DFT results

thortveitite-type In2Si2O7, point defect Zr_In, 1 in 8; optB88-vdW (remark: doubtful: it includes the strain energy of another functional's geometry); substitutional energy -4.47 eV